Crystal, Symmetry, Case, Functional, Result, measured
MnAu, "Pm-3m, cubic", constrained to the MnPd lattice, DFT-PBE, density of states N(E) averaged over approximately EF ± 0.4 eV 0.594 states/eV per atom; highest spin magnetic moment among all atomic sites 3.420 μ_B, "unstrained MnAu (distorted CsCl type, P4/mmm): ordered moment 3.5 μB (for Mn)"
Ga2Al4N3Sb3, "P3m1, trigonal", P = 1 GPa, DFT-r2SCAN, density of states N(E) averaged over approximately EF ± 0.4 eV 0.263 states/eV per atom, -